According to r2SCAN, complex of one oxygen vacancy and 2 hydrogen atoms near the a-HfO2/a-In2O3 interface (within non-crystalline HfO2, 5.4 Å from interface no. 1) (remark: one site in one model; one charge is only metastable; the same calculation in HSE06 missed its lab check) has a defect level (+2/0) above E_V of a-In2O3 of 2.23 eV.